* Rb$_2$TlSbI$_6$ (I4/m, tetragonal): r2SCAN+rVV10 ΔH$_f$ -0.96 eV per atom
* Na$_4$AsH (I4$_1$/a, tetragonal): HSE06 theoretical electronic band gap 1.63 eV
* Ti2AsPo2 (R-3m): r2SCAN+rVV10 density ρ 8.02 g/cm³, signed distance to the hull of all other phases (positive above) -16 meV per atom, atomization energy per atom 4.33 eV per atom, Fermi-level density of states 0.48 per eV per atom
* paraguanajuatite (bismuth selenide): r2SCAN+D4 ΔH$_f$ -0.44 eV per atom [observed: formation enthalpy -140.2 kJ/mol (298 K)]
* Cs2TlAsO3 (R3m), temperature: 300, carriers: holes, doping: 19: r2SCAN's bands with HSE06's correction to the gap (with spin-orbit coupling) theoretical SOC-corrected band gap 2.18 eV
* Lu$_2$PtSi (Fm$\bar{3}$m, cubic): r2SCAN density ρ 11.83 g/cm³, signed distance to the hull of all other phases (positive above) 206 meV per atom, atomization energy per atom 5.66 eV per atom, Fermi-level density of states 0.33 per eV per atom
* LiIn$_3$Br$_6$ (P2$_1$/c, monoclinic): r2SCAN+rVV10 theoretical Kane parameter E$_p$ for the transition across the lowest direct bandgap 0.15 eV
* W$_2$TcAlSi$_5$ (Fmm2, orthorhombic): r2SCAN magnetic moment per atom 0.00 μB/atom